Q: What does SevenNet-l3i5 (machine-learned potential) give for the (010) surface plane of monoclinic Cu2InAlO4 (space group No. 12) (7.7 Å thick film)?
A: The E_surf is 0.74 J/m2.

Q: What does MACE-MPA-0+D3(BJ) (machine-learned potential) give for monoclinic SnGeSb4Te8 (space group No. 8)?
A: The K_0 is 41 GPa.

Task: estimate the PBE result for monoclinic Ir2Al9 (space group No. 14).
Answer: calculated band gap 0.00 eV

Q: What does BLYP+D3 give for a neutral gallium-on-tellurium antisite (next to 3 In) in trigonal In3GaTe2Se2 (space group No. 156) (32-atom supercell) (remark: doubtful)?
A: The total magnetic moment per cell is 0.193 μ_B and the largest local spin magnetic moment μ_spin is 0.022 μ_B.

Task: estimate the PBE+D3(BJ) result for a mercury-for-indium substitution in rhombohedral InGaSeTe (space group No. 160) (-2.4% biaxial strain in the (0001) plane (indexed on the ordered cell), 25% Hg doping).
Answer: unit-cell edge length a 3.962 Å, c-axis lattice parameter 24.45 Å, mean dopant-site bond length (CN = 4) 2.662 Å and relative change in volume per atom -2.929 %

Task: estimate the MACE-MPA-0 (machine-learned potential) result for the (110) surface of AuCu2Al (space group Pmmm) (4.4 Å film).
Answer: E_surf 0.79 J/m2

Q: What does PBEsol give for orthorhombic TaSbNbAsO10 (space group No. 38)?
A: The m_e* is 1.06 m0.

As measured, the (110) surface of InP (F-43m) has a surface energy of 0.86 J/m² (single crystal, (110) face, indentation bend fracture).
Q: What does PBE give for the (110) surface plane of cubic InP (space group No. 216) (12.6 Å thick film)?
A: The E_surf is 0.59 J/m2.

Q: What does SCAN give for triclinic RuOs3GeSn3 (space group No. 1) (remark: doubtful: it includes the strain energy of another functional's geometry)?
A: The E_form is 0.31 eV/atom.

Task: estimate the r2SCAN result for the (111) surface of Mg2Pb (space group Fm-3m) (12.0 Å film).
Answer: calculated band gap 0.23 eV

Task: estimate the PET-OMat-S (machine-learned potential) result for a neutral As vacancy (site 3 of 7) in GaAl6As7 (space group Cm) (42-atom cell, from the pure elements).
Answer: formation energy 3.71 eV

Task: estimate the r2SCAN result for the (010) surface plane of hexagonal ordered Mg1.5Zn0.5In (space group No. 189) (19.9 Å thick film).
Answer: electronic density of states near the Fermi level (within about 0.2 eV) 0.339 states/eV per atom

Task: estimate the r2SCAN+rVV10 result for a freestanding sheet of 1T-Sc2CCl2 (1 ML).
Answer: E_vac − E_CBM 5.00 eV

Q: What does PBEsol give for the (001) surface of NbW2 (space group I4/mmm) (4.8 Å film) (remark: doubtful: it includes the strain energy of another functional's geometry)?
A: The E_surf is 4.45 J/m2.

Task: estimate the r2SCAN result for a neutral tin-on-selenium antisite (next to 2 Sn and 1 Zr) in a sheet of Sn2ZrPtS4Se4 (36-site supercell, all Δμ = 0 relative to the elemental phases).
Answer: formation energy 2.45 eV

Task: estimate the r2SCAN+D4 result for monoclinic InGa2AlO6 (space group No. 8).
Answer: E_form -2.34 eV/atom

Task: estimate the BLYP result for the (11-20) surface plane of rhombohedral ScAlO3 (space group No. 161) (10.1 Å thick film).
Answer: VBM depth below vacuum 6.47 eV

Task: estimate the PBEsol result for Nb substituting for Mo in beta-MoSi2 (space group P6222) (1 in 9).
Answer: substitution energy -0.18 eV

Task: estimate the MACE-MPA-0 (machine-learned potential) result for the (010) surface plane of orthorhombic TiGeO4 (space group No. 65) (13.0 Å thick film).
Answer: E_surf 0.71 J/m2

Q: What does PBE give for orthorhombic IrWO5 (space group No. 38)?
A: The E_form is -1.38 eV/atom.

Q: What does HSE03 give for a sheet of SnSSe (space group P3m1) (3 layers) (remark: doubtful)?
A: The VBM depth below vacuum is 6.42 eV.

Task: estimate the SevenNet-0 (machine-learned potential) result for the (010) surface plane of orthorhombic ordered ZnS0.5Se0.5 (space group No. 26) (6.8 Å thick film).
Answer: E_surf 0.31 J/m2

Task: estimate the r2SCAN result for an aluminum-for-niobium substitution in trigonal SnNbS4 (space group No. 156) (1 out of 4) (remark: doubtful: it includes the strain energy of another functional's geometry).
Answer: substitution energy 0.43 eV

Task: estimate the r2SCAN result for K2Mg3Ga3 (space group R3m).
Answer: electronic density of states near the Fermi level (within about 0.4 eV) 0.280 states/eV per atom